- Y8AsP3Te4 (R-3m), Sc substituting for Y (next to 1 As, 2 P and 3 Te), 1 in 16: HSE substitution energy 0.6 eV
- ZrBi2SrO6 (R3), Ge replacing Bi (Ge_Bi) (site 2 of 2), 1 in 8: LDA net spin moment of the cell 0.998 μB, largest spin moment on one atom 0.284 μB